Simulation summary

Ru4Pt2CoNiAl8 (I4/mmm) was studied in HSE (remark: doubtful), where its theoretical band gap equals 0.00 eV.
Within PBEsol+D3(BJ), the (11-20) surface of MgBe2P2 (P-3m1) (film 12.7 angstroms in thickness) is found to have an electron affinity of 3.94 eV.
BaMgSi (Pnma) was studied in GGA-PBEsol, where its lattice constant a equals 8.139 Å, its lattice constant b equals 4.761 Å, its lattice constant c equals 8.259 Å, its density equals 3.937 g/cm³, its mean distance to the nearest neighbour equals 3.001 Å and its shortest distance between two atoms equals 2.838 Å. Experiment gives BaMgSi (anti-PbFCl type, P4/nmm) a density of 3.81 g/cm³ (directly measured density).
Within PET-OMAD-S (machine-learned potential), a neutral Pt-on-Au antisite in Sr3Pt7Au2 (C2/m) (36-atom cell, from the pure elements) is found to have a formation energy of -0.03 eV.
The (100) surface of Cs2TlCl5 (I4mm) (19.3 Å film) was studied in DFT-LDA (remark: doubtful: it includes the strain energy of another functional's geometry), where its surface energy equals 0.16 J/m².
TaV3Se10 (Pm) was studied in HSE06+D3, where its volume equals 30.4 Å³ per atom.
The neutral cadmium self-interstitial (Cd_{i}) in Cd7ZnS5Se3 (P3m1) (48-atom simulation cell) was studied in B3PW91, where its theoretical widest gap near the Fermi level equals 0.949 eV and its theoretical gap between filled and empty levels equals 0.936 eV.
Nickel replacing platinum (NiPt) (site 4 of 5) in RuPt12Pd3 (P4/mmm) (1/24 substitution) was studied in GGA-PBEsol (remark: doubtful), where its substitution energy equals 0.05 eV.
Antimony replacing gold (SbAu) in Nb3Au2 (I4/mmm) (1/10 substitution) was studied in PET-MAD-S 1.6 (machine-learned potential), where its substitution energy equals 0.40 eV.
Within r²SCAN, CaMgPt2Al (I-4m2) is found to have a formation energy of -0.97 eV per atom.
The (110) surface of Ti4Mo3 (C2/m) (film 8.0 angstroms in thickness) was studied in HSEsol (remark: doubtful: it includes the strain energy of another functional's geometry), where its surface energy equals 2.53 J/m².
The (100) surface of TaPd (P4/nmm) (9.8 Å film) was studied in rVV10, where its density of states within about 0.2 eV of the Fermi level equals 0.974 states/eV per atom.
orthorhombic indium monosulfide was studied in PET-MAD-S 1.6 (machine-learned potential), where its shear modulus (Hill average) equals 20.43 GPa, its Young's modulus (Hill average) equals 50.19 GPa, its Poisson's ratio (Hill average) equals 0.229, its longitudinal speed of sound in a polycrystal equals 3.433 km/s, its transverse speed of sound in a polycrystal equals 2.036 km/s and its elastic Debye temperature equals 230.4 K.
The (001) surface of Ba7Sb4O (C2/m) (film 9.7 angstroms in thickness) was studied in HSE, where its ionization energy equals 3.01 eV.
Within GGA-PBEsol, vanadium replacing tin in strontium orthostannate (P4_2/ncm) (1/4 substitution) is found to have a lattice constant a of 5.718 Å, a lattice constant c of 12.31 Å, a mean distance from the doped site to its 6 nearest neighbours of 1.949 Å and a change in volume per atom of -2.777 %.
Within PET-OMAD-S (machine-learned potential), the (100) surface of Ti3GaC (P4/mbm) (film 5.8 angstroms in thickness) (remark: doubtful) is found to have a surface energy of 2.22 J/m².